Calculated properties

LDA on r²SCAN+rVV10 geometries predicts that a free-standing (101) slab of tetragonal (P42/nmc) Hf0.5Zr0.5O2 with 5 cation layers (indexed using lattice parameters 3.6, 3.6 and 5.2 Å, alternating planes of hafnium and zirconium, uptake of 3 H2O per 45 Å² cell on each face) (remark: not checked against measurements; it may have no barrier to the lower form; sensitive to the arrangement of H; only metastable) has an abs(E_vac(top face) − E_vac(bottom face)) of 0.07 eV.